Simulation summary

When SiC (P63mc) (6H structure, (0001)[1-100] shear strain applied, other strain components free to relax) is calculated with DFT-r2SCAN (remark: this method missed its lab check), the ratio of the ideal strength to the shear modulus is 0.187.
We ran DFT-HSE06 on substitutional nitrogen on the oxygen site complexed with substitutional aluminum on the silicon site (N_{O}–Al_{Si}) in HfSiO4 (I41/amd) (charge +3, spin 1/2, about C1 symmetry, nucleus: Hf with 8 O at 2.07 to 2.64 Å, 3.44 Å from the atom with the most spin) (remark: the isotropic part lacks core polarization) and found that its principal ¹⁷⁷Hf hyperfine value (smallest in size) is 3.83 MHz, its principal ¹⁷⁷Hf hyperfine value (middle in size) is 4.03 MHz and its principal ¹⁷⁷Hf hyperfine value (largest in size) is 7.93 MHz.
When the band of the Si-O stretch of OH bonded to Si (2 modes per cell) at the reacting site after the step O-MoCl4* + H2O → O-MoCl3(OH)* + HCl (earlier: MoCl5 binds at O-H and loses Cl as HCl) on α-cristobalite SiO2(101) surface with 4.9 single silanol groups per nm² (1.6 nm² surface cell) is calculated with rev-vdW-DF2 (remark: such values missed their lab check in r2SCAN+rVV10; the product may have lower forms), the harmonic wavenumber (intensity-weighted mean) is 887 cm-1.
When substitutional bromine on the oxygen site (Br_{O}) in YAG (Y3Al5O12) is calculated with DFT-r2SCAN, the Bader charge of the Br atom (defect charge +5) is 1.05 e, the Bader charge of the Br atom (defect charge +4) is 0.44 e, the Bader charge of the Br atom (defect charge +2) is -0.71 e and the Bader charge of the Br atom (defect charge +1) is -0.79 e.
We ran r2SCAN-D4/SMD//B3LYP-D4 on OH⁻-mediated Ti–O bond cleavage in the TiF3-OSi(OH)3 cluster model of titanium silicate in aqueous solution (hydrolysis reaction, 3 additional explicit waters, etchant concentration 1 mol/L) (remark: this method missed its lab check; the change with temperature is unreliable; the metal has fewer neighbors than in many solids, so may react far more easily than its film; the metal may hold too few waters; ωB97M-V's barriers on metals are below measured ones; forms with a further bridge, which can be much lower, were left out) and found that its log10 of the Eyring rate per bond in s⁻¹ (80 °C, 1 mol/L of etchant) is 8.3.
We ran rev-vdW-DF2 on the band of the bend of CH bonded to two C (mixed with the skeletal bend at C bonded to two C and Si; the 8th highest in wavenumber of 9 such; one mode per cell) at the reacting site after the step N-H* + SiPh(OMe)3 → N-SiPh(OMe)2* + MeOH on β-Si3N4(0001) with 6.0 NH2 and 6.0 NH per nm² (1.5 nm² cell) (remark: not checked against measurements; the product may have lower forms) and found that its infrared intensity (per cell, field normal to the surface) is 6.8 km/mol.
We ran PBEsol ΔSCF on r2SCAN geometries on Zn on Ga's site next to a vacancy of O in β-Ga2O3 (C2/m) (charge +1, on the O site with 3 Ga at 1.84 to 1.94 Å and the Ga site with 4 O at 1.84 to 1.87 Å, atom: Zn with 3 O at 1.84 to 1.86 Å, part of the defect) (remark: such values missed their lab check, which had only other elements) and found that its core-level Zn 2p binding-energy shift (relative to Zn on Ga's site at charge -1) is 1.66 eV.
When the first transition state in the aqueous cleavage of the Si-H bond of SiH2(CH3)-H (a cluster model of hydrogen-rich SiC or SiCO) by HF2⁻ (3 further explicit waters, etchant at 1 mol/L, associative path; at this point: Si-F forms) is calculated with B3LYP-D4/C-PCM, the Si-H distance (bond to the leaving group) is 1.541 Å, the magnitude of the imaginary frequency is 116 cm-1, the Si-F distance (forming bond) is 2.234 Å and the angle between the forming bond and the bond to the leaving group is 174 degrees.
When Ru diffusion along the Σ11 [1-10] symmetric tilt boundary with a (113) boundary plane in fcc Rh is calculated with DFT-PBEsol (remark: the same calculation in r2SCAN missed its lab check; not relaxed in its magnetic state), the migration barrier of the pair of substitutional Ru and a vacancy on Rh sites (along [33-2]) is 2.16 eV.
When a single S atom inserted into amorphous Ti35Al15N50 (most favorable site in a single supercell, 2.32, 2.43, 2.52 and 2.55 Å from nearby Ti atoms, zero-point energy not included) is calculated with PBEsol on rescaled r2SCAN geometries (remark: not checked against measurements; the glass itself settled at a site, which makes this unsure; a site's energy may be too low, if the glass itself settled; a most stable site has a host atom moved to another place, and a lower one may have been missed; a learned potential made the glass), the solution energy at the most stable site (per atom, from triplet S2 gas) is -3.32 eV.
When a Ga vacancy with added 3 H near the interface of pseudomorphic Al0.25Ga0.75N on GaN(0001) (4.2 Å into the Al0.25Ga0.75N from interface 1, the Ga face, (0001), of GaN against Al0.25Ga0.75N) is calculated with DFT-HSE06 (remark: one site in one model; not checked against measurements), the binding energy (positive if bound) relative to 3 separate atoms of interstitial H 5.0 Å into the Al0.25Ga0.75N (Fermi level at mid-gap of GaN) is 9.94 eV and the binding energy (positive if bound) relative to 3 separate atoms of interstitial H 5.0 Å into the Al0.25Ga0.75N (Fermi level at the CBM of GaN) is 8.36 eV.
We ran r2SCAN+rVV10//rev-vdW-DF2 on the reaction H2* → 2 H* on Ru(10-15) precovered with 1.8 chd per nm² (1.69 nm² cell, chd: 1,3-cyclohexadiene) (remark: the same calculation in rev-vdW-DF2 missed its lab check on clean surfaces' barriers; an adsorbed state may be short-lived; it may split as it lands) and found that its activation barrier from the adsorbed reactant is 0.00 eV.